Simulation summary

Task: estimate the r2SCAN result for a Se dopant on an O site in rutile SnO2 (remark: this charge state isn't settled).
Answer: local moment on the Se atom (charge +1, in its PAW sphere) 0.41 μB